DFT results

When NiAs-type SnCu [P63/mmc] (+0.75% uniaxial strain along [0001]) is calculated with PBE (remark: doubtful), the energy relative to the unstrained cell is 0.457 meV/atom. We ran MACE-MPA-0 (machine-learned potential) on Cu₂InGaO₄ [P3̄m1] (uniaxial strain ∥ [11̄00]: +2.4%) and found that its energy relative to the unstrained cell is 2.893 meV/atom and its uniaxial stress, positive in tension is 2.921 GPa. When SnSi4Ge5 [Cm] (-3% uniaxial strain along [001], other dimensions held) is calculated with SevenNet-0 (machine-learned potential), the energy relative to the unstrained cell is 7.055 meV/atom and the uniaxial stress, positive in tension is -3.369 GPa. When Li₂TaNbO₆ [R3] ((112̄0) biaxial strain, ε_∥ = +1.5%, ε_⊥ = 0) is calculated with PBE, the energy relative to the unstrained cell is 3.610 meV/atom and the mean in-plane stress, positive in tension is 3.873 GPa. We ran MACE-MPA-0+D3(BJ) (machine-learned potential) on WMo₃S₈ [Pmm2] (ε_biax = -1% in the (010) plane) and found that its energy relative to the unstrained cell is 4.101 meV/atom and its mean in-plane stress, positive in tension is -3.776 GPa. We ran bond-order (force field) on cubic gallium monoarsenide (uniaxial strain ∥ [110]: +4.5%) and found that its energy relative to the unstrained cell is 14.78 meV/atom and its uniaxial stress, positive in tension is 4.634 GPa. We ran rev-vdW-DF2 on WSeTe [P3m1] (-3.6% biaxial strain in the (0001) plane, other dimensions held) and found that its energy relative to the unstrained cell is 39.16 meV/atom and its mean in-plane stress, positive in tension is -8.161 GPa. We ran PBE+D3(BJ) on GaNbS₄ [P2/m] (ε_biax = -1% in the (100) plane) and found that its energy relative to the unstrained cell is 2.293 meV/atom and its mean in-plane stress, positive in tension is -1.677 GPa.